At the LDA level, TiTaNi₂AlSi₃ (space group Pmm2, no. 25) shows a DOS near EF (about ±0.4 eV) of 0.574 states/eV per atom.
At the PBEsol level, a Ca₄La(11-20) slab (space group R-3m, no. 166) (slab thickness = 5.7 Å) shows a DOS near EF (about ±0.2 eV) of 1.517 states/eV per atom.
At the r2SCAN level, a LaPtSbO₆(11-20) slab (space group P312, no. 149) (slab thickness = 7.9 Å) shows an electron affinity χ of 5.11 eV.
At the PBEsol level, a Co₂CuAl₂(110) slab (space group I4/mmm, no. 139) (slab thickness = 4.0 Å) shows a spin polarization P close to the Fermi level of -44.46 % and a highest spin moment of any atom of 1.160 Bohr magnetons.
According to BEEF-vdW, the (010) surface of Sr4Ca3Au2 (space group C2/m) (8.3 Å film) has a DOS near EF (about ±0.2 eV) of 0.935 states/eV per atom.
At the HSE06+BSE level, Sr₃Al₃SiGeNbO₁₄ (space group P3, no. 143) shows an exciton binding energy (lowest direct state) of 1.704 eV, an E_opt (first bright exciton) of 3.962 eV, a reflectance (589 nm) of 9.456 % and a refractive index n (λ = 589 nm) of 1.888.
At the HSE06 level, Mo incorporated on the Al sublattice in AlN (space group F-43m, no. 216) (1 of 16 replaced) (remark: doubtful: the moment doesn't fit the electron count, so bands are partly filled on this k-mesh) shows a calculated maximum gap around the Fermi energy of 1.908 eV, a calculated ε(lowest unoccupied) − ε(highest occupied) of 0.000 eV, a total spin moment per cell of 2.25 Bohr magnetons and a highest spin moment of any atom of 1.819 Bohr magnetons. In the lab, undoped AlN (zincblende, F-43m) shows a band gap of 5.34 eV.
According to MACE-MPA-0+D3(BJ) (machine-learned potential), Cd₃O₂S (space group Cc, no. 9) has a modulus of rigidity (Hill average) of 15.40 GPa, an E_VRH of 43.51 GPa, a Hill-averaged Poisson ratio of 0.413, an aggregate compressional wave velocity VP of 4.202 km s⁻¹, a polycrystalline shear wave velocity of 1.620 km s⁻¹ and a θD from the mean sound velocity of 205.2 K.